{"formula": "GaNi4Pt4", "sg": "I4/mmm, no. 139", "case": "(110) surface, 11.1 Å film", "xc": "PBEsol", "mean nearest-neighbour distance [Å]": 2.508, "distance between the top and bottom atomic planes of the slab [Å]": 9.063, "shortest interatomic contact [Å]": 2.485}
{"formula": "IrZn8", "sg": "I4/mmm", "case": "(100) surface, 16.3 Å film", "xc": "r2SCAN", "mean nearest-neighbour distance [Å]": 2.635, "distance between the top and bottom atomic planes of the slab [Å]": 14.99, "shortest interatomic contact [Å]": 2.573}